Mg segregated at the Σ5 (210)[001] symmetric tilt grain boundary in bcc Mo (most stable solute configuration, Γ = 1/0.89 atoms/nm²) was studied in r2SCAN, where its shortest Mg-Mo distance from the solute equals 2.87 Å, its Bader charge of the Mg solute equals 1.56 e and its atomic volume of the Mg solute (Voronoi) equals 19.1 Å^3.